Simulation summary

orthorhombic ordered LaCo2Sb1.5As0.5 in No. 38
functional: PBEsol+DMFT
largest local d moment surviving at long times in the paramagnet: 0.507 Bohr magnetons
highest instantaneous on-site magnetic moment of the d electrons: 1.421 Bohr magnetons
quasiparticle mass renormalisation: 1.876

MoPt2-type WPt2
functional: PBEsol
remark: without LO-TO splitting
highest phonon wavenumber at q = 0 (without LO–TO splitting): 190 1/cm

CaPtAs in P-6m2, on the lattice of LaPtAs
functional: vdW-DF2
DOS near EF (about ±0.2 eV): 0.549 states/eV per atom
average electron speed at the Fermi level: 4.938 10⁵ m/s
Drude plasma energy ħω_p averaged over directions: 4.128 eV
intraband plasma energy for polarisation parallel to the basal plane: 4.485 eV
c-axis Drude plasma frequency: 3.301 eV
orientationally averaged ρλ figure of merit: 16.72 10⁻¹⁶ Ω m²

Sn2Ge3S2Se3 in R3m, -1.5% uniaxial strain along [0001]
functional: r²SCAN
elastic strain energy: 0.231 meV atom⁻¹
applied uniaxial stress (σ > 0 for tension): -0.204 GPa

InAlN2 in I-42d, -1.5% uniaxial strain along [001]
functional: AM05
elastic strain energy: 1.090 meV atom⁻¹
applied uniaxial stress (σ > 0 for tension): -1.706 GPa

Mo6IrPt in Pm-3
functional: HSE06
calculated E_gap: 0.0 eV

CaSnO3 in R-3, -1% biaxial strain in the (0001) plane
functional: rMGGAC
remark: doubtful: the run may have ended in a false, metastable or unconverged electronic or spin state
calculated minimum direct band gap: 4.509 eV

Hf2SnSb3 in P-4m2, +0.75% biaxial strain in the (100) plane
functional: HSE06
calculated E_gap: 0.0 eV

tetragonal LaTiBN in No. 129
functional: optPBE-vdW
total magnetic moment per atom: 0.3 μ_B/atom

triclinic Ca2V2O7 in No. 2, under uniaxial strain of +3% in the [010] direction
functional: r²SCAN
longest V–neighbour distance in the first coordination sphere: 2.053 Å
mean strain normal to the load axis: -0.436 %

tetragonal CsZn4Bi3 in No. 123
functional: r²SCAN
minimum optical phonon frequency ω_min at the Γ point (imaginary modes negative): -45.81 1/cm

rhombohedral Cs2Rb2BeAsP in No. 160, (0001) biaxial strain, ε = +1.5%
functional: r2SCAN+D3(BJ)-ATM
cell volume per atom: 40 Å³/atom

2H-SiC in No. 186, (11-20) biaxial strain, ε = +0.8%
functional: PET-MAD-S 1.6 (machine-learned potential)
elastic strain energy: 2.091 meV atom⁻¹
half-trace of the in-plane stress tensor (compression negative): 4.000 GPa

trigonal Ta2Nb2CN in No. 156, (0001) biaxial strain, ε = -1%
functional: PET-MAD-S 1.6 (machine-learned potential)
cell volume per atom: 14 Å³/atom

tetragonal OsSi2 in No. 123
functional: PBEsol
remark: without LO-TO splitting
highest phonon wavenumber at q = 0 (without LO–TO splitting): 577 1/cm

orthorhombic V2CN in No. 38
functional: vdW-DF-cx
DOS near EF (about ±0.4 eV): 0.461 states/eV per atom

trigonal B2Al4P5As in No. 156, (0001) biaxial strain, ε = -0.75%
functional: HSE06
cell volume per atom: 18 Å³/atom

monoclinic SrCa2PbTeSe3 in No. 6
functional: r²SCAN
cell volume per atom: 30 Å³/atom

tetragonal KO8 in No. 107
functional: PBEsol
cell volume per atom: 15 Å³/atom

tetragonal IrO2 in No. 136
functional: r²SCAN
intrinsic resistivity at 300 K: 8 μΩ cm
experiment: resistivity = 49 μΩ cm (rutile, 300 K)

tetragonal ordered Na0.5Li0.5ScTe2 in No. 82
functional: HSE06
ρ: 3.598 g/cm³
average nearest-neighbor distance ⟨dNN⟩: 2.832 Å
lattice parameter along the a axis: 6.802 Å
lattice constant c: 12.57 Å
average distance from the Sc site to its 4 nearest neighbors: 2.788 Å

orthorhombic Al2TaAsO8 in No. 65
functional: HISS
cell volume per atom: 9 Å³/atom

rhombohedral CsNbO3 in No. 160
functional: MS-PBEl
formation energy: -2.3 eV per atom

monoclinic InNbO4 in No. 13
functional: SevenNet-0+D3(BJ) (machine-learned potential)
minimum optical phonon frequency ω_min at the Γ point (imaginary modes negative): 104.5 1/cm